compound, symmetry, case, method, remark, frequency of the lowest Γ-point optical mode (negative values denote imaginary frequencies) [cm⁻¹]
YMoGe, P4/nmm, on the lattice of YTaGe, HISS, doubtful, 87.70